Simulation summary

fluorine-doped SnO$_{2}$ (space group P42/mnm) with 3.12% of the oxygen substituted (1.7×10²¹ dopant atoms/cm³), periodic dopants in charge state q = 0, undoped lattice parameters from r2SCAN, w/o SOC
functional: HSE06 on r²SCAN geometries
remark: this method missed its lab check
calculated change in the band gap (undoped host with as many electrons in jellium): -0.156 eV
rise of the absorption edge (undoped host with as many electrons in jellium): 1.752 eV
optical effective mass (undoped host with as many electrons in jellium): 0.418 m_e
unscreened plasma energy (undoped host with as many electrons in jellium): 2.38 eV

an isolated pair of neutral Te and Hf atoms, lowest electronic state found, positive if the Hf end is positive
functional: scalar-relativistic r²SCAN
dipole moment (1.5 Å apart): -0.05 D
dipole moment (1.6 Å apart): 1.03 D
dipole moment (1.8 Å apart): 2.77 D
dipole moment (2 Å apart): 3.39 D
dipole moment (2.2 Å apart): 3.88 D
dipole moment (2.4 Å apart): 4.49 D

reaction Ni(CO)4* → Ni(CO)3* + CO* on Al/Ni-terminated NiAl(110) precovered with 2.1 C2H5 per nm², lateral cell area: 0.94 nm²
functional: RPBE//rev-vdW-DF2
remark: no saddle was found on the path; the top lies below the separated reactants or products
energy of the proposed path's top relative to the gas-phase reactant: 0.08 eV

amorphous InGaZnO4, O atom (bonded to 2 In, 1 Ga and 1 Zn; 3.34 Å from the defect) at interstitial H (charge -1; as a hydroxyl; nearest metals Zn at 2.3 Å, Ga at 2.4 Å, Zn at 2.6 Å, Ga at 2.7 Å and Zn at 2.7 Å)
functional: HSE06 on r²SCAN geometries
remark: such values missed their lab check; a learned potential made the glass; the structure isn't a minimum in HSE06; it may ionize in a larger cell; metals trap two of the electrons, and in HSE06 such forms are almost never as stable as charge +1; includes a lasting rearrangement of the glass
quadrupole coupling C_Q of ¹⁷O: 3.81 MHz

gaseous CuMe2⁺, singlet, rearranged, cation of: dimethylcopper
functional: ωB97X-D3(BJ)
zero-point energy: 2.046 eV

alpha-quartz silicon dioxide, substitutional boron impurity at the silicon site (BSi), total magnetic moment 1 μB for q = 0 and 0 μB for q = -1
functional: r2SCAN
remark: such values missed their lab check
relaxation energy (charge 0, from the geometry of charge -1): 0.56 eV
relaxation energy (charge -1, from the geometry of charge 0): 2.43 eV

C dangling bond (backed by three C, a C on a Si site of the top layer) with added OH near the interface of SiO2 on the polar faces of 4H-SiC (model 4), d = 1.1 Å into 4H-SiC, interface 1: SiO$_{2}$/Si-face 4H-SiC(0001)
functional: r2SCAN
remark: one site in one model; shallow levels aren't counted; a lower structure may be missing
stable charge across the gap of 4H-SiC: 0.00 e

Pt in Fm-3m, free-standing 2.94 nm thick (100) film, 15 atomic layers
functional: r²SCAN on rescaled PBEsol geometries
density of states at the Fermi level: 1.99 states/(eV atom)

rock salt titanium mononitride
functional: RPBE
remark: not checked against measurements
Fermi surface area summed over both spins: 49.9 Å⁻²
mean Fermi velocity: 7.13 ×10⁵ m/s
density of states at the Fermi level: 0.438 states/(eV atom)

amorphous TiO$_{2}$ with 4.1 OH/nm², reaction O-H* + Hf(NMe2)4 → O-Hf(NMe2)3* + HNMe2 (Hf(NMe2)4 = tetrakis(dimethylamido)hafnium) at a full inhibitor layer of 3-hexyne (bound by hexyne + H* → C6H11*; 2.7 per nm²), slab cell with a surface area of 1.46 nm²
functional: r²SCAN+rVV10
remark: an unconfirmed saddle; one patch of a glass that a learned potential made
reacting H-N distance at the transition state: 1.45 Å
reacting Hf-O distance at the transition state: 3.28 Å
reacting O-H distance at the transition state: 1.16 Å
reacting Hf-N distance at the transition state: 2.68 Å

Ni3 on S-deficient monolayer MoS$_{2}$ (freestanding, one S vacancy per 16 top S sites), most favorable adsorption geometry found, cluster unreacted with the surface
functional: PBEsol
remark: the same calculation in r2SCAN+rVV10 missed its lab check
energy per atom relative to the bulk metal: 0.80 eV
binding energy per atom against free atoms (positive if bound): 4.66 eV

gas-phase reaction AlF3(NHMe2) → AlF3 + HNMe2
functional: a collision-limit estimate on ωB97M-V//PBE0-D3(BJ)
remark: not checked against measurements
log10 of an upper bound on the high-pressure rate constant in s⁻¹ (200 °C): -2.5
log10 of an upper bound on the high-pressure rate constant in s⁻¹ (300 °C): 1.1
log10 of an upper bound on the high-pressure rate constant in s⁻¹ (400 °C): 3.6